Relaxed structures from a DFT study of Sc on Al's site in Al2O3 (R-3c)

They can include metastable forms and reference structures, such as a clean host or a free molecule. Learned potentials proposed many of the starting structures, and made any amorphous part.

A periodic cell (Al75O114Sc), relaxed in DD-r2SCAN (32.2% exact exchange):
190
Lattice="4.7188 10.8976 -4.2966 7.0782 -9.5354 -4.2966 -11.797 -1.3622 -4.2966" pbc="T T T"
O -0.726 -1.474 -11.812
O 1.635 0.112 -11.819
O -0.911 1.363 -11.82
Al -0.002 -0.001 -10.98
Al 0.005 -2.724 -10.501
Al -2.359 1.362 -10.503
Al 2.359 1.362 -10.504
O -1.634 -5.333 -9.665
O -3.803 -4.082 -9.663
O 0.914 -4.088 -9.665
O -1.633 -2.833 -9.668
O 3.08 -2.835 -9.671
O -3.99 -1.251 -9.673
O 0.724 -1.252 -9.67
O 5.441 -1.25 -9.672
O -1.445 -0.001 -9.672
O 3.273 0 -9.674
O -3.991 1.253 -9.667
O 0.722 1.251 -9.674
O 5.44 1.253 -9.67
O -1.637 2.836 -9.671
O 3.081 2.835 -9.674
O -3.804 4.083 -9.665
O 0.913 4.085 -9.67
O -1.639 5.338 -9.665
Al -4.725 -5.439 -8.822
Al 0.002 -5.448 -8.827
Al -2.356 -1.362 -8.833
Al 2.361 -1.362 -8.837
Al 7.075 -1.359 -8.833
Al -4.715 2.722 -8.829
Al -0.002 2.722 -8.837
Al 4.717 2.726 -8.837
Al -2.36 6.808 -8.827
Al -2.357 -4.089 -8.355
Al 2.357 -4.086 -8.355
Al -4.711 -0.002 -8.354
Al 0 0.001 -8.357
Al 4.717 0 -8.357
Al 9.437 0.003 -8.355
Al -2.358 4.087 -8.355
Al 2.359 4.085 -8.357
Al -4.718 -8.166 -8.347
Al -4.727 8.17 -8.347
O -0.916 -9.537 -7.522
O -3.081 -8.284 -7.522
O -5.446 -6.701 -7.511
O -0.724 -6.704 -7.524
O -3.273 -5.446 -7.515
O 1.445 -5.45 -7.519
O -5.445 -4.202 -7.516
O -0.721 -4.2 -7.52
O 3.988 -4.193 -7.517
O -3.073 -2.619 -7.519
O 1.634 -2.617 -7.521
O 6.355 -2.61 -7.522
O -5.591 -1.392 -7.528
O -0.912 -1.362 -7.521
O 3.809 -1.375 -7.538
O 8.522 -1.352 -7.519
O -3.079 -0.113 -7.522
O 1.64 -0.115 -7.531
O 6.353 -0.108 -7.521
O -5.419 1.479 -7.514
O -0.737 1.475 -7.538
O 3.997 1.478 -7.531
O 8.715 1.475 -7.52
O -3.267 2.729 -7.517
O 1.439 2.723 -7.531
O 6.167 2.724 -7.521
O -5.439 3.976 -7.516
O -0.725 3.979 -7.521
O 4.004 3.986 -7.538
O 8.715 3.977 -7.519
O -7.796 5.558 -7.516
O -3.083 5.559 -7.519
O 1.635 5.556 -7.521
O -5.631 6.807 -7.511
O -0.918 6.81 -7.52
O -3.085 8.064 -7.524
Al -7.08 -6.813 -6.68
Al -2.36 -6.81 -6.684
Al 2.358 -6.81 -6.68
Al -4.705 -2.739 -6.683
Al -0.001 -2.727 -6.683
Al 4.72 -2.724 -6.686
Al 9.442 -2.705 -6.683
Al -7.039 1.387 -6.66
Al -2.36 1.36 -6.686
Al 2.359 1.362 -6.695
Al 7.08 1.362 -6.683
Al -4.718 5.449 -6.68
Al -0.002 5.45 -6.683
Al 4.716 5.45 -6.686
Al -2.359 9.535 -6.684
Al 2.356 -9.531 -6.204
Al -4.722 -5.454 -6.204
Al -0.001 -5.45 -6.207
Al 4.705 -5.438 -6.206
Al -7.046 -1.362 -6.198
Al -2.364 -1.369 -6.212
Al 2.363 -1.371 -6.22
Al 7.085 -1.362 -6.212
Al -4.703 2.73 -6.206
Al -0.01 2.724 -6.22
Al 4.723 2.732 -6.22
Al -9.455 2.752 -6.198
Al -2.361 6.812 -6.207
Al 2.355 6.817 -6.212
Al 7.075 6.794 -6.206
O 3.082 -8.062 -5.368
O 0.914 -6.812 -5.375
O 5.625 -6.806 -5.369
O -1.639 -5.56 -5.375
O 3.078 -5.558 -5.369
O -8.716 -3.986 -5.369
O -3.997 -3.981 -5.372
O 0.721 -3.982 -5.37
O 5.437 -3.976 -5.367
O -6.162 -2.73 -5.368
O -1.449 -2.731 -5.377
O 3.272 -2.728 -5.371
O -8.716 -1.469 -5.388
O -3.993 -1.477 -5.366
O 0.72 -1.483 -5.376
O 5.454 -1.485 -5.376
O -1.654 0.105 -5.376
O 3.138 0.081 -5.429
O 0.86 1.328 -5.429
O -8.527 1.36 -5.388
O -3.803 1.365 -5.367
O 5.643 1.365 -5.376
O -6.348 2.618 -5.369
O -1.64 2.617 -5.371
O 3.079 2.677 -5.429
O -3.994 4.2 -5.369
O 0.714 4.204 -5.376
O 5.445 4.197 -5.371
O -1.45 5.453 -5.37
O 3.277 5.466 -5.376
O 0.718 6.706 -5.377
O 5.442 6.696 -5.367
O 3.076 8.283 -5.366
O 0.91 9.538 -5.372
O 7.788 -5.545 -5.343
O -6.337 0.113 -5.343
Al 4.716 -8.172 -4.531
Al -2.361 -4.09 -4.537
Al 2.355 -4.089 -4.532
Al -9.438 0 -4.533
Al -4.708 -0.001 -4.526
Al -0.037 -0.028 -4.548
Al 4.761 -0.018 -4.548
Al -2.36 4.091 -4.532
Al 2.353 4.132 -4.548
Al 4.712 8.163 -4.526
Al 2.359 -6.813 -4.059
Al -4.722 -2.726 -4.059
Al -0.006 -2.731 -4.057
Al 4.713 -2.729 -4.059
Al -7.073 1.357 -4.051
Al -2.361 1.368 -4.059
Al 4.724 5.447 -4.059
Al -0.003 5.457 -4.057
Sc 2.359 1.362 -3.954
O 1.637 -5.347 -3.22
O -0.918 -4.089 -3.225
O 3.803 -4.089 -3.22
O 1.631 -2.859 -3.217
O -3.092 -2.841 -3.222
O -5.44 -1.254 -3.219
O -0.77 -1.274 -3.231
O 3.993 -1.249 -3.227
O 1.357 -0.14 -3.185
O -3.276 0.005 -3.22
O 4.161 1.245 -3.185
O -5.44 1.255 -3.214
O -0.719 1.252 -3.227
O -3.084 2.837 -3.22
O 1.559 2.981 -3.185
O -0.932 4.103 -3.217
O 3.803 4.082 -3.227
O 1.641 5.39 -3.231
Al -2.379 -1.368 -2.386
Al 2.361 -1.409 -2.363
Al -0.042 2.745 -2.363
Al -0.017 -0.029 -1.902
O -1.643 -0.111 -1.071
O 0.726 1.471 -1.091
O 0.907 -1.38 -1.047

A periodic cell (Al75O114Sc, charge -1, net moment 1 μB), relaxed in DD-r2SCAN (32.2% exact exchange):
190
Lattice="4.7188 10.8976 -4.2966 7.0782 -9.5354 -4.2966 -11.797 -1.3622 -4.2966" pbc="T T T"
O -0.721 -1.469 -11.817
O 1.636 0.114 -11.82
O -0.909 1.363 -11.815
Al 0.005 0.004 -10.978
Al 0.008 -2.725 -10.507
Al -2.361 1.358 -10.507
Al 2.367 1.368 -10.502
O -1.634 -5.347 -9.676
O -3.799 -4.094 -9.668
O 0.917 -4.082 -9.663
O -1.618 -2.85 -9.666
O 3.083 -2.833 -9.665
O -3.909 -1.297 -9.679
O 0.723 -1.253 -9.669
O 5.441 -1.254 -9.67
O -1.434 0.002 -9.667
O 3.265 -0.019 -9.695
O 5.431 1.25 -9.685
O -3.994 1.253 -9.671
O 0.727 1.253 -9.669
O -1.634 2.834 -9.669
O 3.081 2.846 -9.686
O -3.778 4.108 -9.661
O 0.908 4.088 -9.671
O -1.627 5.344 -9.663
Al -4.718 -5.451 -8.829
Al 0.002 -5.449 -8.836
Al -2.328 -1.376 -8.833
Al 2.358 -1.36 -8.831
Al 7.075 -1.36 -8.827
Al -4.681 2.743 -8.817
Al 0 2.724 -8.83
Al 4.721 2.738 -8.791
Al -2.36 6.812 -8.827
Al -4.718 -8.172 -8.351
Al -2.357 -4.093 -8.357
Al 2.361 -4.086 -8.352
Al -4.706 -0.051 -8.355
Al 0 0.004 -8.356
Al 4.712 0.003 -8.366
Al 9.435 -0.002 -8.355
Al -2.35 4.097 -8.356
Al 2.352 4.099 -8.37
Al -4.715 8.179 -8.356
O 3.932 1.436 -7.594
O 6.262 2.677 -7.63
O 3.978 4.082 -7.621
O -0.915 -9.534 -7.53
O -3.082 -8.281 -7.524
O -5.442 -6.703 -7.514
O -0.722 -6.7 -7.533
O -3.275 -5.453 -7.526
O 1.447 -5.448 -7.527
O -5.438 -4.206 -7.514
O -0.719 -4.198 -7.527
O 3.995 -4.195 -7.515
O -3.072 -2.627 -7.508
O 1.636 -2.617 -7.518
O 6.355 -2.621 -7.515
O -5.618 -1.393 -7.466
O -0.909 -1.365 -7.521
O 3.804 -1.368 -7.523
O 8.531 -1.374 -7.529
O -3.076 -0.119 -7.516
O 1.627 -0.119 -7.522
O 6.362 -0.131 -7.531
O -5.44 1.469 -7.541
O -0.737 1.472 -7.529
O 8.733 1.467 -7.52
O -3.267 2.73 -7.518
O 1.423 2.73 -7.531
O -5.426 3.998 -7.481
O -0.73 3.98 -7.516
O 8.726 3.98 -7.525
O -7.797 5.567 -7.519
O -3.079 5.565 -7.516
O 1.624 5.569 -7.525
O -5.628 6.822 -7.512
O -0.915 6.812 -7.513
O -3.081 8.064 -7.521
Al -7.077 -6.81 -6.68
Al -2.355 -6.811 -6.687
Al 2.356 -6.813 -6.69
Al -4.711 -2.741 -6.667
Al 0.001 -2.729 -6.683
Al 4.72 -2.725 -6.679
Al 9.442 -2.728 -6.684
Al 7.081 1.348 -6.688
Al -7.079 1.357 -6.708
Al -2.364 1.358 -6.683
Al 2.339 1.367 -6.684
Al -0.005 5.45 -6.679
Al -4.711 5.46 -6.671
Al 4.72 5.473 -6.703
Al -2.361 9.542 -6.684
Al 2.352 -9.529 -6.204
Al -4.717 -5.452 -6.208
Al -0.003 -5.454 -6.209
Al 4.715 -5.45 -6.208
Al -7.067 -1.367 -6.204
Al -2.365 -1.367 -6.209
Al 2.359 -1.36 -6.208
Al 7.085 -1.361 -6.199
Al -9.446 2.715 -6.21
Al -4.724 2.733 -6.206
Al -0.005 2.718 -6.203
Al -2.359 6.817 -6.206
Al 2.356 6.813 -6.209
Al 7.075 6.817 -6.204
Sc 4.752 2.739 -6.078
O 3.112 -8.056 -5.41
O 0.924 -6.81 -5.394
O 5.632 -6.81 -5.369
O 3.086 -5.555 -5.376
O 7.796 -5.556 -5.36
O -1.657 -5.535 -5.41
O -8.713 -3.971 -5.37
O -3.998 -3.978 -5.368
O 0.72 -3.98 -5.374
O 5.442 -3.991 -5.366
O -6.166 -2.732 -5.355
O -1.446 -2.721 -5.374
O 3.27 -2.729 -5.373
O -8.711 -1.471 -5.373
O -3.992 -1.478 -5.36
O 0.718 -1.481 -5.371
O 5.446 -1.512 -5.361
O -6.354 0.112 -5.375
O -1.657 0.103 -5.369
O 3.079 0.102 -5.371
O 0.837 1.314 -5.386
O -8.523 1.36 -5.378
O -3.813 1.364 -5.377
O -6.358 2.614 -5.38
O -1.646 2.613 -5.372
O -3.992 4.2 -5.362
O 0.687 4.211 -5.365
O -1.458 5.456 -5.366
O 3.27 5.452 -5.377
O 0.718 6.705 -5.371
O 5.435 6.782 -5.386
O 3.075 8.291 -5.371
O 0.91 9.54 -5.372
O 5.783 1.131 -5.322
O 2.835 2.585 -5.323
O 5.549 4.411 -5.332
Al 4.72 -8.177 -4.536
Al -2.36 -4.082 -4.538
Al 2.358 -4.088 -4.534
Al -9.438 0.001 -4.536
Al -4.72 -0.002 -4.535
Al -0.024 -0.015 -4.536
Al 4.717 -0.034 -4.522
Al -2.361 4.087 -4.532
Al 2.326 4.096 -4.532
Al 4.715 8.201 -4.537
Al 2.372 -6.815 -4.078
Al -4.723 -2.724 -4.052
Al 0.002 -2.721 -4.062
Al 4.723 -2.737 -4.058
Al -7.079 1.362 -4.071
Al -2.366 1.363 -4.06
Al 2.324 1.369 -4.057
Al -0.012 5.452 -4.058
Al 4.743 5.48 -4.062
O 1.649 -5.324 -3.236
O -0.922 -4.064 -3.228
O 3.81 -4.085 -3.22
O -3.088 -2.83 -3.221
O 1.641 -2.824 -3.231
O -5.444 -1.251 -3.225
O -0.729 -1.252 -3.224
O 3.997 -1.264 -3.219
O -3.277 -0.001 -3.228
O 1.435 -0.001 -3.22
O 3.992 1.24 -3.227
O -5.442 1.252 -3.235
O -0.738 1.251 -3.213
O -3.085 2.839 -3.23
O 1.607 2.836 -3.179
O -0.922 4.087 -3.219
O 3.806 4.085 -3.247
O 1.63 5.339 -3.224
Al -2.366 -1.359 -2.385
Al 2.359 -1.357 -2.386
Al -0.015 2.725 -2.374
Al -0.002 0.006 -1.913
O 0.916 -1.344 -1.073
O -1.634 -0.112 -1.076
O 0.717 1.471 -1.066

A periodic cell (Al75O114Sc, charge -1, net moment 1 μB), relaxed in r2SCAN:
190
Lattice="4.7594 10.9914 -4.332 7.1392 -9.6175 -4.332 -11.8986 -1.3739 -4.332" pbc="T T T"
O -0.727 -1.48 -11.916
O 1.651 0.116 -11.918
O -0.916 1.375 -11.912
Al 0.006 0.003 -11.072
Al 0.007 -2.75 -10.591
Al -2.378 1.374 -10.59
Al 2.389 1.38 -10.585
O -3.952 -1.302 -9.762
O 0.727 -1.265 -9.75
O 5.488 -1.267 -9.751
O 3.292 -0.024 -9.778
O -4.027 1.263 -9.75
O 5.48 1.259 -9.754
O 3.109 2.869 -9.754
O 0.918 4.124 -9.75
O -1.652 -5.388 -9.749
O -3.833 -4.128 -9.747
O 0.924 -4.118 -9.74
O -1.635 -2.872 -9.746
O 3.109 -2.86 -9.746
O -1.448 0.002 -9.748
O 0.734 1.263 -9.749
O -1.645 2.86 -9.749
O -3.808 4.144 -9.741
O -1.639 5.392 -9.743
Al -4.758 -5.497 -8.903
Al 0.001 -5.498 -8.908
Al -2.353 -1.387 -8.908
Al 2.375 -1.375 -8.908
Al 7.137 -1.372 -8.906
Al 0.002 2.749 -8.905
Al -4.727 2.77 -8.893
Al -2.379 6.872 -8.903
Al 4.759 2.748 -8.833
Al -4.757 -8.242 -8.417
Al -2.377 -4.128 -8.422
Al 2.38 -4.125 -8.417
Al -4.746 -0.037 -8.427
Al -0.004 0.002 -8.425
Al 4.75 -0.007 -8.433
Al 9.52 -0.005 -8.425
Al -2.369 4.133 -8.422
Al 2.378 4.134 -8.433
Al -4.755 8.25 -8.422
O 3.952 1.423 -7.655
O 6.31 2.711 -7.655
O 4.016 4.109 -7.655
O -0.922 -9.615 -7.592
O -3.107 -8.352 -7.583
O -5.487 -6.759 -7.577
O -0.727 -6.76 -7.592
O -3.302 -5.499 -7.585
O 1.459 -5.499 -7.583
O -5.484 -4.24 -7.578
O -0.725 -4.236 -7.586
O 4.029 -4.234 -7.577
O -3.101 -2.648 -7.573
O 1.649 -2.643 -7.581
O 6.408 -2.643 -7.578
O -0.919 -1.378 -7.584
O 3.835 -1.387 -7.586
O 8.604 -1.385 -7.591
O -3.103 -0.12 -7.581
O 1.634 -0.128 -7.585
O 6.419 -0.134 -7.597
O -5.464 1.485 -7.589
O -0.743 1.485 -7.591
O 8.812 1.479 -7.585
O -3.291 2.758 -7.58
O 1.434 2.752 -7.597
O -0.734 4.016 -7.578
O 8.803 4.014 -7.586
O -7.864 5.617 -7.581
O -3.105 5.614 -7.578
O 1.641 5.616 -7.586
O -5.675 6.882 -7.573
O -0.922 6.871 -7.577
O -3.106 8.134 -7.585
O -5.67 -1.398 -7.544
O -5.473 4.032 -7.544
Al -7.139 1.374 -6.803
Al 2.35 1.368 -6.754
Al 7.159 1.351 -6.754
Al 4.77 5.524 -6.754
Al -7.136 -6.868 -6.737
Al -2.372 -6.871 -6.741
Al 2.375 -6.876 -6.741
Al -4.754 -2.76 -6.728
Al 0 -2.755 -6.74
Al 4.76 -2.752 -6.737
Al 9.523 -2.751 -6.741
Al -2.385 1.372 -6.741
Al -4.752 5.507 -6.728
Al -0.004 5.498 -6.737
Al -2.383 9.624 -6.741
Al 2.369 -9.612 -6.253
Al -4.755 -5.498 -6.257
Al 0 -5.507 -6.253
Al 4.755 -5.499 -6.257
Al -7.131 -1.374 -6.253
Al -2.385 -1.378 -6.259
Al 2.379 -1.375 -6.258
Al 7.146 -1.377 -6.253
Al -9.524 2.741 -6.253
Al -0.006 2.743 -6.252
Al -4.763 2.756 -6.253
Al -2.381 6.875 -6.257
Al 2.379 6.871 -6.258
Al 7.138 6.877 -6.253
Sc 4.759 2.748 -6.096
O 3.134 -8.129 -5.446
O 0.93 -6.875 -5.422
O 5.682 -6.869 -5.414
O -1.667 -5.587 -5.446
O 3.113 -5.605 -5.419
O 7.864 -5.604 -5.405
O -8.787 -4.004 -5.415
O -4.031 -4.01 -5.414
O 0.727 -4.015 -5.417
O 5.489 -4.025 -5.411
O -6.218 -2.752 -5.405
O 3.3 -2.753 -5.417
O -1.459 -2.745 -5.418
O -8.786 -1.484 -5.417
O -4.029 -1.489 -5.409
O 0.725 -1.495 -5.416
O 5.493 -1.522 -5.409
O -6.407 0.114 -5.426
O -1.67 0.104 -5.414
O 3.108 0.108 -5.418
O 5.823 1.162 -5.39
O 0.848 1.326 -5.43
O -8.597 1.37 -5.426
O -3.841 1.377 -5.417
O -6.414 2.638 -5.426
O -1.658 2.636 -5.415
O 2.854 2.62 -5.39
O -4.026 4.235 -5.405
O 0.695 4.248 -5.409
O 5.601 4.462 -5.39
O -1.471 5.502 -5.411
O 3.299 5.498 -5.418
O 0.725 6.763 -5.417
O 5.483 6.846 -5.43
O 3.102 8.363 -5.416
O 0.919 9.622 -5.417
Al 4.763 -8.247 -4.577
Al -2.379 -4.117 -4.577
Al 2.379 -4.124 -4.573
Al -9.518 0.002 -4.576
Al -4.762 0 -4.576
Al -0.025 -0.017 -4.576
Al 4.762 -0.039 -4.561
Al -2.382 4.121 -4.571
Al 2.344 4.139 -4.561
Al 4.757 8.273 -4.576
Al 2.391 -6.874 -4.101
Al 4.764 -2.763 -4.09
Al -4.762 -2.746 -4.086
Al 0.003 -2.745 -4.093
Al -7.139 1.374 -4.115
Al -2.387 1.375 -4.09
Al 2.341 1.381 -4.095
Al -0.015 5.499 -4.09
Al 4.785 5.526 -4.095
O 1.666 -5.366 -3.265
O -0.928 -4.099 -3.253
O 1.657 -2.847 -3.259
O -5.492 -1.262 -3.251
O -0.734 -1.263 -3.252
O -3.306 -0.002 -3.254
O 4.018 1.241 -3.257
O -5.491 1.262 -3.26
O -3.112 2.861 -3.253
O 3.825 4.143 -3.257
O 3.845 -4.12 -3.246
O -3.113 -2.855 -3.249
O 4.034 -1.277 -3.248
O 1.447 -0.001 -3.249
O -0.743 1.262 -3.241
O 1.624 2.862 -3.212
O -0.93 4.122 -3.246
O 1.637 5.389 -3.248
Al -2.386 -1.37 -2.408
Al 2.38 -1.368 -2.409
Al -0.013 2.749 -2.396
Al -0.001 0.007 -1.927
O 0.925 -1.354 -1.082
O -1.648 -0.112 -1.086
O 0.724 1.486 -1.077

A periodic cell (Al75O114Sc, charge +1, net moment 1 μB), relaxed in HSEsol:
190
Lattice="4.73 10.9236 -4.3021 7.0951 -9.5581 -4.3021 -11.8251 -1.3654 -4.3021" pbc="T T T"
O -0.725 -1.48 -11.825
O 1.642 0.107 -11.832
O -0.912 1.364 -11.841
Al -0.002 -0.001 -10.993
Al 0.015 -2.724 -10.512
Al -2.366 1.364 -10.517
Al 2.369 1.36 -10.508
O -1.663 -5.353 -9.714
O -3.81 -4.097 -9.696
O 0.911 -4.101 -9.681
O -1.634 -2.841 -9.673
O 3.084 -2.847 -9.683
O -4.004 -1.253 -9.68
O 0.726 -1.252 -9.68
O 5.463 -1.26 -9.679
O -1.447 -0.002 -9.685
O 3.286 -0.007 -9.681
O 5.454 1.249 -9.678
O -4.004 1.253 -9.681
O 0.724 1.25 -9.688
O -1.643 2.842 -9.692
O 3.089 2.84 -9.687
O -3.814 4.09 -9.681
O 0.917 4.092 -9.686
O -1.642 5.348 -9.678
Al -0.004 2.723 -8.859
Al 0.003 -5.463 -8.844
Al -4.74 -5.448 -8.834
Al -2.364 -1.359 -8.841
Al 2.364 -1.368 -8.844
Al 7.085 -1.327 -8.809
Al -4.729 2.726 -8.847
Al 4.731 2.73 -8.85
Al -2.368 6.818 -8.844
Al -4.729 -8.189 -8.352
Al -2.371 -4.095 -8.352
Al 2.354 -4.093 -8.365
Al -4.727 -0.007 -8.364
Al -0.002 -0.003 -8.365
Al 4.718 0.003 -8.362
Al 9.466 0.014 -8.364
Al -2.374 4.09 -8.376
Al 2.368 4.087 -8.371
Al -4.733 8.181 -8.357
O -0.917 -9.568 -7.523
O -3.085 -8.307 -7.539
O -5.453 -6.715 -7.529
O -0.732 -6.723 -7.55
O -3.282 -5.461 -7.531
O 1.442 -5.466 -7.533
O -5.455 -4.213 -7.53
O -0.728 -4.218 -7.541
O 3.993 -4.207 -7.531
O -3.086 -2.625 -7.53
O 1.635 -2.621 -7.531
O 6.351 -2.61 -7.537
O -5.615 -1.394 -7.531
O -0.92 -1.368 -7.53
O 3.809 -1.373 -7.54
O 8.535 -1.333 -7.515
O -3.091 -0.118 -7.529
O 1.64 -0.115 -7.535
O 6.361 -0.105 -7.521
O -5.435 1.482 -7.528
O -0.742 1.474 -7.548
O 4.003 1.484 -7.537
O 8.737 1.483 -7.529
O -3.282 2.732 -7.53
O 1.437 2.727 -7.542
O 6.178 2.731 -7.531
O -5.457 3.981 -7.527
O -0.736 3.971 -7.547
O 4.014 3.992 -7.548
O 8.738 3.985 -7.534
O -7.824 5.575 -7.527
O -3.087 5.571 -7.531
O 1.643 5.569 -7.527
O -5.648 6.82 -7.521
O -0.899 6.82 -7.505
O -3.083 8.075 -7.53
Al -7.096 -6.83 -6.697
Al -2.366 -6.83 -6.693
Al 2.36 -6.828 -6.69
Al -4.719 -2.744 -6.689
Al -0.004 -2.736 -6.696
Al 4.715 -2.726 -6.69
Al 9.476 -2.656 -6.668
Al -7.04 1.378 -6.674
Al -2.374 1.359 -6.698
Al 2.36 1.364 -6.702
Al 7.098 1.372 -6.689
Al -0.004 5.419 -6.735
Al -4.73 5.457 -6.694
Al 4.739 5.457 -6.702
Al -2.358 9.553 -6.689
Al 2.363 -9.554 -6.209
Al -4.733 -5.468 -6.212
Al 0 -5.466 -6.216
Al 4.705 -5.448 -6.209
Al -7.064 -1.373 -6.201
Al -2.369 -1.372 -6.216
Al 2.362 -1.368 -6.221
Al 7.087 -1.358 -6.203
Al -4.719 2.732 -6.218
Al -0.023 2.715 -6.239
Al 4.735 2.734 -6.23
Al -2.374 6.831 -6.217
Al 2.4 6.841 -6.242
Al 7.092 6.811 -6.214
Al -9.413 2.671 -6.115
O 3.09 -8.078 -5.377
O 0.916 -6.831 -5.386
O 5.648 -6.813 -5.375
O -1.643 -5.579 -5.387
O 3.079 -5.573 -5.378
O 7.827 -5.536 -5.373
O -8.739 -3.997 -5.374
O -4.006 -3.994 -5.376
O 0.718 -3.99 -5.382
O 5.448 -3.982 -5.378
O -6.172 -2.745 -5.368
O -1.453 -2.74 -5.384
O 3.277 -2.732 -5.377
O -8.734 -1.483 -5.387
O -4 -1.489 -5.369
O 0.717 -1.487 -5.382
O 5.457 -1.488 -5.377
O -6.348 0.108 -5.352
O -1.659 0.108 -5.38
O 3.129 0.095 -5.419
O -8.527 1.316 -5.378
O 0.863 1.341 -5.426
O -3.814 1.366 -5.375
O 5.652 1.368 -5.379
O -6.374 2.617 -5.383
O -1.652 2.62 -5.381
O 3.08 2.682 -5.436
O -4.018 4.207 -5.38
O 0.692 4.215 -5.404
O 5.449 4.205 -5.372
O -1.467 5.456 -5.391
O 3.291 5.477 -5.395
O 5.453 6.71 -5.375
O 3.087 8.307 -5.373
O 0.916 9.561 -5.373
O 0.765 6.719 -5.33
Al -2.365 -4.105 -4.556
Al -0.036 -0.028 -4.556
Al 2.356 4.139 -4.608
Al 4.727 -8.187 -4.539
Al 2.357 -4.098 -4.541
Al -9.461 -0.03 -4.519
Al -4.715 -0.006 -4.532
Al 4.758 -0.013 -4.549
Al -2.401 4.079 -4.544
Al 4.727 8.187 -4.535
Al 2.365 -6.831 -4.064
Al -4.73 -2.735 -4.06
Al -0.004 -2.734 -4.065
Al 4.722 -2.733 -4.059
Al -2.366 1.366 -4.065
Al -0.128 5.459 -4.101
Al 4.735 5.463 -4.062
Al -7.08 1.345 -4.045
Sc 2.348 1.39 -3.948
O 1.588 5.555 -3.44
O 1.644 -5.36 -3.227
O -0.917 -4.102 -3.235
O 3.811 -4.099 -3.225
O -3.099 -2.858 -3.211
O 1.634 -2.866 -3.222
O -5.447 -1.259 -3.219
O -0.768 -1.271 -3.235
O 4.003 -1.25 -3.225
O 1.366 -0.128 -3.193
O -3.283 0.003 -3.222
O -5.45 1.252 -3.217
O -0.711 1.265 -3.232
O 4.153 1.252 -3.189
O -3.094 2.841 -3.225
O 1.563 3.09 -3.193
O -0.951 4.11 -3.223
O 3.776 4.111 -3.215
Al -2.382 -1.367 -2.388
Al 2.367 -1.411 -2.369
Al -0.051 2.763 -2.365
Al -0.014 -0.024 -1.905
O 0.912 -1.378 -1.05
O -1.645 -0.107 -1.074
O 0.742 1.491 -1.107
